According to DFT (PBEsol), SiTa in Cmmm has a formation energy of -0.3 eV per atom. According to WC, LiS in F-43m has a density of states within about 0.2 eV of the Fermi level of 1.463 states/eV per atom and a mean Fermi velocity of 2.754 10⁵ m/s. At the optB88-vdW level, Ca2Ir4ZnSi3 in P-4m2 shows a calculated band gap of 0.0 eV. At the rVV10 level, CI$_2$Se$_4$ in Pna2$_1$ (at a pressure of 2 GPa) shows a mean electron effective mass of 0.37 electron masses. According to DFT (PBEsol), FeSi$_2$Ti$_2$ in C2/m has a volume of 14 Å³ per atom. At the MACE-MPA-0 (machine-learned potential) level, BaGeO$_8$S$_2$ in R-3m shows an elastic constant C44 of 6.99 GPa, a Poisson's ratio (Hill average) of 0.367, a longitudinal speed of sound in a polycrystal of 4.288 km/s, a transverse speed of sound in a polycrystal of 1.968 km/s and an elastic Debye temperature of 276.9 K. At the CHGNet 0.3.0+D3(BJ) (machine-learned potential) level, 1T-Se$_2$Sn ((10-10) biaxial strain, ε$_∥$ = +1.5%, ε$_⊥$ = 0) shows an energy relative to the unstrained cell of 1.969 meV/atom and a mean in-plane stress, positive in tension of 0.780 GPa. At the HSE06 hybrid DFT level, NbP$_2$ in C2/m ((010) plane strained biaxially by -3%) shows an energy relative to the unstrained cell of 40.95 meV/atom and a mean in-plane stress, positive in tension of -13.70 GPa. According to r2SCAN meta-GGA, In$_2$LaMgNi$_2$ in P-3m1 has a calculated band gap of 0.0 eV. According to DFT (PBEsol), wurtzite InSb (+2.4% [0001] uniaxial strain, lateral dimensions fixed) has an energy relative to the unstrained cell of 5.128 meV/atom and a uniaxial stress, positive in tension of 1.948 GPa. According to EAM (force field), Ti3Fe2Pd in P4/mmm (+2% biaxial strain in the (001) plane) has an energy relative to the unstrained cell of 1.618 meV/atom and a mean in-plane stress, positive in tension of 0.993 GPa. At the DD-r²SCANH level, BrCsO$_3$U in P2$_1$/m (uniaxial strain ε = +3% along [010]) shows a calculated smallest direct gap of 4.902 eV. According to HSE06 hybrid DFT, HgSeTeZn in Pmn2$_1$ (remark: doubtful: it includes the strain energy of another functional's geometry) has a formation energy of -0.5 eV per atom. At the rVV10 level, FeMnPt$_2$ in Pmmm (remark: not the ground state) shows a formation energy of -0.2 eV per atom. At the LAK level, rutile-type O$_2$Ta (uniaxial strain ε = +2.25% along [100]) shows a density of states within about 0.2 eV of the Fermi level of 0.340 states/eV per atom. At the PBEsol+SOC level, Cs$_2$I$_6$U in P-3m1 shows a net magnetic moment of 0.2 μB per atom. According to DFT (PBEsol), CsH$_4$RbZn in Cmcm has a lowest optical phonon at the zone centre (negative if imaginary) of -272.8 cm⁻¹. At the rSCAN level, AlFeSe$_4$Sr in P4/nbm (at a pressure of 1 GPa) shows a volume of 26 Å³ per atom. According to DFT (PBEsol), CoFeNi$_2$ in I4/mmm ((001) plane strained biaxially by -1.2%) has a net magnetic moment of 1.4 μB per atom. According to r2SCAN meta-GGA, Al$_2$In$_4$La$_3$ in C2/m has a lowest optical phonon at the zone centre (negative if imaginary) of 27.52 cm⁻¹. At the PET-OMAD-S (machine-learned potential) level, C$_3$Sn$_2$Zr$_5$ in R-3m shows a bulk modulus of 132 GPa. At the DFT (PBEsol) level, FeRuSiZr in F-43m shows a Poisson's ratio (Hill average) of 0.303, a longitudinal speed of sound in a polycrystal of 6.608 km/s, a transverse speed of sound in a polycrystal of 3.512 km/s and an elastic Debye temperature of 488.8 K. According to MACE-MPA-0 (machine-learned potential), MnPt$_2$ in Pnma has a bulk modulus of 199 GPa. According to HSE06 hybrid DFT, Ga$_3$InPSb$_3$ in Amm2 ((100) plane strained biaxially by +1.5%) (remark: doubtful) has an extinction coefficient at 589 nm of 0.977.